formula, system, functional, remark, result
a-SiO_x with x = 1.5 (simulation cell: Si44O66), "reaction Si-O + H2 → Si-H + H-O of one molecule with one Si-O bond, one representative site, d(Si–O) = 1.6 Å, ∠Si–O–Si = 156°, attacked Si bound to 4 O, leaving O to 2 Si", r2SCAN+rVV10, the glass is a bond-switching model; the attacked bond doesn't fully break; a higher saddle may lie on the way, ΔE_ZPE at the TS (vs. free gas + empty glass) 0.14 eV
hydrogen-terminated germanium (111) with one Ge-H bond per top-layer atom, "etch step (*Ge)SiI3 + H(g) → *Ge• + SiHI3(g) (H• breaking the last Si-Ge back bond, from the Si side), A_cell = 1.25 nm²", r2SCAN+rVV10, -, zero-point correction to the barrier measured from the separated reactants 0.17 eV; ZPE correction to E_ads (before reaction) 0.02 eV; change in zero-point energy from isolated reactants to isolated products 0.20 eV
amorphous Si2N2O, "reaction Si-O + CH3OH → Si-OCH3 + H-O of one molecule with one Si-O bond, at one 1.64 Å bond picked as typical, with the attacked Si bonded to 1 O and 3 N, and the leaving O to 2 Si at an angle of 128° to the bond", r2SCAN+rVV10, a learned potential made the glass; the attacked bond doesn't fully break, ΔE_ZPE at the TS (vs. free gas + empty glass) 0.05 eV
borophosphosilicate glass with three B and two P to 14 Si (modelled as Si28B6P4O75), "reaction B-O + CH3OH → B-OCH3 + H-O of one molecule with one B-O bond, at one 1.36 Å bond picked as typical, with the attacked B bonded to 3 O, and the leaving O to 1 B and 1 Si at an angle of 139° to the bond", r2SCAN+rVV10, the glass is a bond-switching model, ΔE_ZPE at the TS (vs. free gas + empty glass) -0.03 eV; ΔE_ZPE for the reaction (starting from the free gas and the empty glass) 0.10 eV
hydrogenated amorphous carbon (a-C:H) with 36% H (modelled as C96H54), "reaction C=C + HBr → C(Br)-CH of one molecule with one C=C bond, at one 1.32 Å bond picked as typical, with the attacked C bonded to 3 C, and the double bond's other C to 3 C at angles of 116° and 126° to the bond", r2SCAN+rVV10, "the glass is a bond-switching model; rough, as the saddle's unstable mode wasn't resolved", ΔE_ZPE at the TS (vs. free gas + empty glass) 0.18 eV
hydroxylated α-quartz SiO2(0001) (9.7 geminal silanols/nm²), "etch step (*O)2SiCl2 + HCl(g) + H2O(g) → (*O)SiCl3 + *OH + H2O(g) (HCl breaking the Si-O back bond, with H2O as the proton's relay), A_cell = 1.44 nm²", r2SCAN+rVV10, -, zero-point correction to the barrier measured from the separated reactants 0.17 eV; change in zero-point energy from isolated reactants to isolated products 0.12 eV
β-Si3N4(0001) with 6.0 NH2 and 6.0 NH per nm², "reaction N-SiHCl2* + NH2 → N-SiHCl(NH2)* + Cl (ligand's substitution by a radical; following N-H* + SiHCl3 → N-SiHCl2* + HCl; the grafted Si is bonded to one NH of the surface), 1.50 nm² cell", r2SCAN+rVV10, -, "difference in zero-point energy between the transition state and the separated reactants 0.12 eV; zero-point correction to ΔE_rxn, from the separated reactants to the separated products 0.16 eV"
GeO2 glass, "reaction Ge-O + HCl → Ge-Cl + H-O of one molecule with one Ge-O bond, one representative site, d(Ge–O) = 1.74 Å, ∠Ge–O–Ge = 126°, attacked Ge bound to 4 O, leaving O to 2 Ge", r2SCAN+rVV10, "a learned potential made the glass; the highest of 2 saddles; rough, as the saddle's unstable mode wasn't resolved; the attacked bond doesn't fully break", ΔE_ZPE at the TS (vs. free gas + empty glass) 0.12 eV